| Formula | Symmetry | Case | Functional | Remark | Isotropic ⁶⁹Ga hyperfine coupling a [MHz] | Axial ⁶⁹Ga hyperfine coupling b (A∥ = a + 2b) [MHz] |
|---|---|---|---|---|---|---|
| β-Ga2O3 | C2/m, #12 | Mo_Ga, charge +2, spin 1/2, on the Ga site with 6 O at a mean 2.00 Å, about Cs symmetry, nucleus: Ga with 4 O at 1.81 to 1.94 Å, 3.38 Å from the atom with the most spin | PBEsol on HSE06 geometries | the isotropic part lacks core polarization | 8.46 | 0.45 |
| hexagonal GaN | - | W_i, charge +2, spin 1, about Cs symmetry, nucleus: Ga with 3 N at 1.87 to 2.09 Å, 1 W at 2.38 Å and 5 Ga at 2.45 to 2.72 Å, part of the defect, 2.38 Å from the atom with the most spin | PBEsol on HSE06 geometries | the isotropic part lacks core polarization | -193 | -4.41 |
| zinc blende GaAs | - | Ti_i, charge +1, spin 3/2, about Td symmetry, nucleus: Ga with 4 As at 2.45 to 2.46 Å, 8.39 Å from the atom with the most spin, mean of 24 alike | DD-PBE0 on HSE06 geometries | the isotropic part lacks core polarization | 2.41 | 0.12 |